Q: What does optB88-vdW give for Al replacing Pb (site 1 of 2) in KNaPb₂Br₆ (R3, No. 146) (substitution level 1/6) (remark: doubtful: the moment doesn't fit the electron count, so bands are partly filled on this k-mesh)?
A: The total spin moment per cell is 0.779 Bohr magnetons and the largest single-site spin moment (m_max) is 0.163 Bohr magnetons.

Q: What does LDA give for a neutral Te-on-Mo antisite in WMoS3Te (R3m) (54-atom cell) (remark: doubtful: the moment doesn't fit the electron count, so bands are partly filled on this k-mesh)?
A: The total spin moment per cell is 1.534 Bohr magnetons and the largest single-site spin moment (m_max) is 0.183 Bohr magnetons.

Task: estimate the LDA result for a neutral Ga monovacancy (site 3 of 3) in In₂Ga₃AsSb₄ (Cm, No. 8) (30-atom supercell) (remark: doubtful: the moment doesn't fit the electron count, so bands are partly filled on this k-mesh).
Answer: total spin moment per cell 0.502 Bohr magnetons and largest single-site spin moment (m_max) 0.048 Bohr magnetons

Task: estimate the SOGGA result for a neutral Tl monovacancy in NiTl₂OsO₆ (Fm3̄m, No. 225) (40-atom supercell) (remark: not the ground state; doubtful: the moment doesn't fit the electron count, so bands are partly filled on this k-mesh).
Answer: total spin moment per cell 8.404 Bohr magnetons and largest single-site spin moment (m_max) 1.617 Bohr magnetons

Task: estimate the vdW-DF-cx result for S replacing Cl (2-fold site) in ICl (Cm, No. 8) (substitution level 1/16).
Answer: total spin moment per cell 1 Bohr magnetons and largest single-site spin moment (m_max) 0.482 Bohr magnetons

Q: What does HSE give for S replacing Te in CrPd₅Te (P4/mmm, No. 123) (substitution level 1/4) (remark: not the ground state)?
A: The total spin moment per cell is 15.15 Bohr magnetons and the largest single-site spin moment (m_max) is 3.612 Bohr magnetons.

Task: estimate the r2SCAN+rVV10 result for Au replacing Zn (site 1 of 4) in Cd₃HgZn₄S₈ (Pm, No. 6) (substitution level 1/8) (remark: doubtful).
Answer: total spin moment per cell 0.333 Bohr magnetons and largest single-site spin moment (m_max) 0.077 Bohr magnetons

Q: What does TASK give for Au replacing Zn (site 2 of 5) in MgZn₅Te₆ (P3m1, No. 156) (substitution level 1/15) (remark: doubtful)?
A: The total spin moment per cell is 0.333 Bohr magnetons and the largest single-site spin moment (m_max) is 0.057 Bohr magnetons.